H2MnPCO6 in C2/m
functional: TM
largest spin moment on one atom: 4.545 μB

cesium chromium triiodide in Pbcn
functional: BLYP
largest spin moment on one atom: 3.681 μB
lab value: CsCrI3 (β, Pbcn): ordered moment 3.16 μB (for Cr, 1.2 K, neutron diffraction)

VPtSe3Te, 2D slab
functional: r2SCAN
largest spin moment on one atom: 1.299 μB

triclinic copper tungstate, Sc atom occupying a W lattice site (Sc_W), 1 in 4
functional: r2SCAN
remark: not the ground state
largest spin moment on one atom: 0.999 μB

Mg2Sc2MnS6, (110)-oriented film, about 10 Å thick (on the ordered crystal's own axes), with Se for the outermost S
functional: r2SCAN
largest spin moment on one atom: 4.399 μB

Sr2NiCu, (10-10)-oriented film, about 7 Å thick (on the ordered crystal's own axes), with Co for the outermost Cu
functional: HSE06
largest spin moment on one atom: 2.078 μB

MgNiO2 in Pmmm
functional: r2SCAN
largest spin moment on one atom: 1.578 μB

V2AgO6 in P-1
functional: PBEsol+U
largest spin moment on one atom: 0.421 μB

LiNi2IO6 in R3, neutral I-site vacancy (V_I), 40-atom cell
functional: r2SCAN
remark: doubtful
largest spin moment on one atom: 1.694 μB

LiFeAl2O6 in C2/m, (010) slab, 12.6 Å film
functional: PBEsol
remark: not the ground state
largest spin moment on one atom: 2.309 μB

CuAlF6 in R-3
functional: PBEsol
largest spin moment on one atom: 1.114 μB
shear modulus (Hill average): 50.71 GPa
Young's modulus (Hill average): 114.5 GPa
elastic constant C11: 101.8 GPa
elastic constant C12: -7.19 GPa
elastic constant C13: 42.67 GPa

MnSbSe2Br in Pnma, (001) surface, 12.7 Å film
functional: PBEsol
remark: not the ground state
largest spin moment on one atom: 4.316 μB

Mg5CuO6 in C2/m
functional: PBEsol+SOC
largest spin moment on one atom: 0.586 μB
largest orbital moment on one atom, in size: 0.039 μB

BaFeO6I in P312, (11-20) surface, 5.2 Å film
functional: PBEsol
remark: not the ground state
largest spin moment on one atom: 0.638 μB

NiAgCu3 in R3m, (11-20) surface, 3.9 Å film
functional: PBEsol
largest spin moment on one atom: 0.610 μB

MgV4S8 in F-43m
functional: PBEsol
remark: doubtful: the moment doesn't fit the electron count, so bands are partly filled on this k-mesh
largest spin moment on one atom: 1.292 μB